{"compound": "Cd4Te2SeS", "space_group": "#121", "system": "neutral Cd monovacancy (V_Cd), Cd-rich", "method": "r²SCAN+rVV10", "defect formation enthalpy ΔHf [eV]": 2.89}
{"compound": "Ba3Ge2B6O16", "space_group": "#2", "method": "a learned potential, on slabs that it relaxed and DFT didn't", "mean surface energy γ of the equilibrium morphology (slabs relaxed by ML force field, not by DFT) [J m-2]": 0.85, "area fraction of the dominant facet family in the Wulff shape (MLIP-relaxed slabs, no DFT relaxation) [%]": 26, "flatness of the equilibrium crystal shape from slabs relaxed with a machine-learning potential rather than DFT": 1.263, "Wulff shape elongation (MLIP-relaxed slabs, no DFT relaxation)": 1.21, "Wulff particle sphericity Ψ (surface slabs relaxed by a machine-learning force field, not DFT)": 0.89}
{"compound": "SbTe5", "space_group": "#10", "method": "r²SCAN+rVV10", "bulk modulus B [GPa]": 44}
{"compound": "Y7Cu16IrO32", "space_group": "#5", "method": "r²SCAN+U", "heat of formation [eV/atom]": -1.77}
{"compound": "CuMg3O4", "space_group": "Pm-3m", "method": "r2SCAN", "theoretical density [g/cc]": 4.51, "formation energy ΔEcp relative to the most competing phases [meV atom⁻¹]": 30, "cohesive energy (E_coh) [eV/atom]": 4.95, "N(EF) [per eV per atom]": 0.17}
{"compound": "half-Heusler ScAuSn", "space_group": "F-43m", "method": "r²SCANh", "magnetization M [μB/atom]": 0.00}
{"compound": "(11-20)-oriented Er3CuAl3Ge2 surface", "space_group": "#189", "method": "r2SCAN", "surface energy [J m-2]": 1.30}
{"compound": "KNaMg3O4", "space_group": "P-1", "method": "r2SCAN", "heat of formation [eV/atom]": -2.34}